Simulation summary

(10-11) La5Sn3C surface (P63/mcm) by r²SCAN -> E_surf 0.83 J m⁻²
Cu2CdGaO4 (I-42m) by HSE -> computed bandgap 0.00 eV
Ni15CuSb4 (P4/mmm) by r²SCAN (remark: the magnetic order is undecided) -> magnetization M 0.06 Bohr magnetons per atom
ordered Fe3Ga0.5Al0.5 (Cmmm) by r²SCAN -> elastic shear modulus 55 GPa, Young modulus 149 GPa